At the HISS level, NaIrS2 (space group P-3m1) shows a min. optical phonon freq. at Γ (imag. as negative) of 120.6 cm⁻¹.